Simulation summary

formula & space group & case & method & remark & surface energy [J/m²] \\
\hline
Rb3GaO3(11-1) surface & #12 & - & r²SCAN & - & 0.3 \\
SrCoRuO5(110) surface & #15 & - & r²SCAN & - & 0.9 \\
InTaO3(001) surface & #12 & - & r²SCAN+rVV10 & - & 0.3 \\
potassium difluorophosphate(210) surface & #62 & - & r²SCAN & - & 0.1 \\
Ag2Ga2SeS3 & C2 & (001) surface & r²SCAN+rVV10 & - & 0.6 \\
KBa4O5 & Immm & (011) surface & r²SCAN+rVV10 & - & 0.6 \\
ScTiO & P-3m1 & (10-12) surface & r²SCAN & - & 1.3 \\
Sr6Nb2O11(10-3) surface & #1 & - & r²SCAN+rVV10 & perhaps lowered by a distortion & 1.2 \\
YGa6(100) surface & #125 & - & r²SCAN & - & 0.8 \\
WNi6Al & P4/mmm & (111) surface, no spin & r²SCAN & - & 2.6 \\
Ti2TaC(101) surface & #12 & - & r²SCAN & - & 2.0 \\
olivine LiMgAsO4(011) surface & - & - & r²SCAN+U & - & 1.0 \\